DFT results

| Formula | Space group | System | Functional | Cleavage energy Ecl [J m⁻²] |
|---|---|---|---|---|
| ScCl₃ | R3̄ | 2D sheet, thickness of 2 layers | PET-OMat-S+D3(BJ) (machine-learned potential) | 0.19 |
| Janus SnSSe | P3m1 | sheet, 1 layer | PBE+D3(BJ) | 0.35 |
| MoWSe₃Te | C2/m | 2D sheet, thickness of 2 layers | r2SCAN+D3(BJ) | 0.46 |
| As₂Se₃ | C2/m | 2D sheet, thickness of 4 layers | SevenNet-l3i5+D3(BJ) (machine-learned potential) | 0.44 |
| Hf2ZrS2Se4 | Cm | sheet, 1 layer | r2SCAN+D3(BJ) | 0.33 |
| HfWSe₄ | Cm | 2D sheet, thickness of 2 layers | optB88-vdW | 0.42 |
| Sb2S3 | R-3m | sheet, 2 layers | rev-vdW-DF2 | 0.32 |
| SnPbNF | Pmm2 | 2D sheet, thickness of 3 layers | rev-vdW-DF2 | 0.72 |